{"compound": "Th2Pd2In", "space_group": "P4/mbm", "system": "(201) surface", "method": "RPBE", "DFT-RPBE adsorption energy E_ads of C [eV]": 1.98}
{"compound": "MgRh3Te6", "space_group": "R-3", "system": "(0001) surface", "method": "RPBE", "DFT-RPBE adsorption energy E_ads of C [eV]": 4.71, "*CH3 adsorption energy ΔE from RPBE [eV]": 0.68, "RPBE adsorption energy of C relative to that of CH3 [eV]": 4.03}
{"compound": "SmPd2Au3", "space_group": "Imm2, No. 44", "system": "(1 0 1) facet", "method": "RPBE", "DFT-RPBE adsorption energy E_ads of C [eV]": 3.57, "*CH3 adsorption energy ΔE from RPBE [eV]": 0.82, "RPBE adsorption energy of C relative to that of CH3 [eV]": 2.75}
{"compound": "HoNi2Si2", "space_group": "I4/mmm, No. 139", "system": "(1 0 3) facet", "method": "RPBE", "DFT-RPBE adsorption energy E_ads of C [eV]": 3.11, "DFT-RPBE adsorption energy E_ads of O [eV]": -1.75, "ΔE_C* − ΔE_O* (RPBE) [eV]": 4.86}
{"compound": "ScNiP", "space_group": "P63/mmc, No. 194", "system": "(10-12) facet", "method": "RPBE", "DFT-RPBE adsorption energy E_ads of C [eV]": 1.95}
{"compound": "Lu2CuAgPb2", "space_group": "P3m1, No. 156", "system": "(01-12) facet", "method": "RPBE", "DFT-RPBE adsorption energy E_ads of C [eV]": 2.35}
{"compound": "YCuSn", "space_group": "P63mc", "system": "(10-12) surface", "method": "RPBE", "DFT-RPBE adsorption energy E_ads of C [eV]": 2.28}
{"compound": "TmNi2P2", "space_group": "I4/mmm, No. 139", "system": "(1 0 3) facet", "method": "RPBE", "DFT-RPBE adsorption energy E_ads of C [eV]": 3.20, "*CH3 adsorption energy ΔE from RPBE [eV]": 1.04, "RPBE adsorption energy of C relative to that of CH3 [eV]": 2.16}
{"compound": "WFeP2", "space_group": "P63/mmc, No. 194", "system": "(0001) facet", "method": "RPBE", "DFT-RPBE adsorption energy E_ads of C [eV]": 2.32, "DFT-RPBE adsorption energy E_ads of O [eV]": -0.48, "ΔE_C* − ΔE_O* (RPBE) [eV]": 2.80}
{"compound": "LaPdGa3", "space_group": "I4mm", "system": "(112) surface", "method": "RPBE", "DFT-RPBE adsorption energy E_ads of C [eV]": 3.12}
{"compound": "Co4Zn3Ge3", "space_group": "I4/mmm, No. 139", "system": "(0 0 1) facet", "method": "RPBE", "DFT-RPBE adsorption energy E_ads of C [eV]": 3.83, "*CH3 adsorption energy ΔE from RPBE [eV]": 0.67, "RPBE adsorption energy of C relative to that of CH3 [eV]": 3.15}
{"compound": "Nd2Re3Si5", "space_group": "P4/mnc", "system": "(101) surface", "method": "RPBE", "DFT-RPBE adsorption energy E_ads of C [eV]": 2.25, "DFT-RPBE adsorption energy E_ads of O [eV]": -1.77, "ΔE_C* − ΔE_O* (RPBE) [eV]": 4.02}